First-principles data

[r²SCAN+rVV10 with HSE06 band edges] InGaZnO4(11-20) on top of ScTaO4(010): valence offset (film less substrate) = 0.608 eV, conduction offset (film less substrate) = -2.20 eV
[HSE06 + SOC] ZnxCd1−xSe (x = 0.5625)/Zn0.8125Cd0.125Mg0.0625S0.1875Se0.8125 heterostructure on a (001) Zn0.75Cd0.25Se substrate: electron barrier from the first layer into the second = 0.319 eV, hole barrier from the first layer into the second = 0.123 eV, computed first layer's gap = 1.79 eV, computed second layer's gap = 2.23 eV
[r²SCAN] Tm/SiGe(110): interface energy = -2.84 J/m²
[r²SCAN+rVV10 with HSE06 band edges] SrN2O6(111) on top of Bi2Se3(0001): valence offset (film less substrate) = -3.80 eV, conduction offset (film less substrate) = 1.76 eV
[r²SCAN] (010)-oriented BaZnOS surface (space group Cmcm, #63): ionization energy = 5.81 eV
[r²SCAN+rVV10] Fm-3m BaTe(100) on P63/mmc CaIn2P2(0001): work of separation = 0.807 J/m², shortest distance across = 2.95 Å, interface dipole = -1.49 eV
[r²SCAN+rVV10] W2C(010) on a Ta2O5(110) substrate: shortest distance across = 2.00 Å, interface dipole = 1.11 eV
[r²SCAN+rVV10] Cmc21 MoP2(021) on R3m Sb2TeSe2(0001) (remark: this method failed a lab check: work of separation): work of separation = 0.913 J/m²
[r²SCAN+rVV10] B6As(10-11) on a CdZnTe2(112) [zincblende (110)] substrate: work of separation = 1.22 J/m², shortest distance across = 2.19 Å, interface dipole = 1.29 eV
[r²SCAN+rVV10] Si(110) on a La2TiO5(001) substrate: work of separation = 1.86 J/m², shortest distance across = 1.67 Å, interface dipole = 2.88 eV
[r²SCAN] Rh3Si4 (space group Pnma, #62): shear modulus = 101 GPa, Young's modulus = 258 GPa
[r²SCAN+rVV10 with HSE06 band edges] P-43m Cu3TaS4(110) on Fm-3m ThO2(110): valence offset (film less substrate) = 1.47 eV, conduction offset (film less substrate) = -1.71 eV
[r²SCAN+rVV10] 1T'-MoTe2(001) on a ScPd3(110) substrate: work of separation = 1.55 J/m², shortest distance across = 2.52 Å, contact potential = 0.165 eV
[r²SCAN] Hf2Ti3BN4 (space group C2/m, #12): computed band gap = 0.00 eV
[r²SCAN+rVV10] GdInO3(11-20) on a hexagonal MoTe2(0001) substrate: work of separation = 0.442 J/m², shortest distance across = 2.98 Å, interface dipole = 0.452 eV
[r²SCAN+rVV10] Ru(0001) on Nb2O5(111) (B-type pentoxide structure): spacing = 1.89 Å
[r²SCAN+rVV10] BiOI(001) on a Cu2ZnSnS4(001) substrate, coincidence cell 2: work of separation = 0.376 J/m², shortest distance across = 3.07 Å, interface dipole = -0.835 eV
[r²SCAN+rVV10] YZn(110) on a SrCaSn(100) substrate, coincidence cell 3: shortest distance across = 3.01 Å, interface dipole = 1.60 eV
[r²SCAN+rVV10] P63/mmc MnSb(10-10) on Pa-3 CuS2(110): work of separation = 1.78 J/m², shortest distance across = 2.24 Å, contact potential = -0.790 eV
[r²SCAN+rVV10 with HSE06 band edges] TiN(001)/Sc2Si2O7(110) stack: electron barrier = 1.40 eV
[r²SCAN+rVV10] I-42m Cu2HgSiTe4(001) on Fd-3m Ge(100): work of separation = 0.852 J/m², shortest distance across = 2.34 Å, interface dipole = -0.281 eV
[r²SCAN] Mn2Ga3 (space group P4/m): net moment = 0.00 μB/atom
[r²SCAN+rVV10] Ca4Sb2O(001) on a MgO(100) substrate: work of separation = 0.521 J/m², shortest distance across = 2.37 Å, interface dipole = 0.818 eV
[r²SCAN+rVV10 with HSE06 band edges] CsF(110) on top of rhombohedral Al2O3(0001): valence offset (film less substrate) = -0.925 eV, conduction offset (film less substrate) = -1.78 eV
[r²SCAN with HSE06 band edges] IrMo/amorphous Al2O3 stack (remark: a learned potential made the glass; doubtful): hole barrier = 4.02 eV
[dielectric-dependent PBE0] GaN–amorphous Hf0.6La0.4O1.8 interface (remark: a learned potential made the glass): computed insulator gap = 5.83 eV
[r²SCAN+rVV10 with HSE06 band edges] Fm-3m SrCl2(111) on Fm-3m Mg2Si(110), fit 2: valence offset (film less substrate) = -4.27 eV, conduction offset (film less substrate) = 1.84 eV
[r²SCAN+rVV10] ScNiSb(110) on a BaZrO3(110) substrate: work of separation = 2.09 J/m², shortest distance across = 1.95 Å, interface dipole = 0.793 eV
[r²SCAN+rVV10] AgI(111)B on a rhombohedral Al2O3(0001) substrate: work of separation = 0.640 J/m², shortest distance across = 2.40 Å, interface dipole = -0.352 eV
[r²SCAN+rVV10] AlSb(100) on a LiBr(100) substrate: work of separation = 0.249 J/m², shortest distance across = 2.51 Å, interface dipole = 1.50 eV
[r²SCAN+rVV10 with HSE06 band edges] P4/nmm CaHCl(001) on Fm-3m TbN(100) (remark: 4f levels left out): valence offset (film less substrate) = -3.55 eV, conduction offset (film less substrate) = 0.639 eV
[r²SCAN] cubic TiAl3: work of adhesion to Cu(001) by r2SCAN = 2.51 J/m², energy of the interface with Cu(001) by r2SCAN = 0.32 J/m², wetting ratio with Cu(001) by r2SCAN = 0.718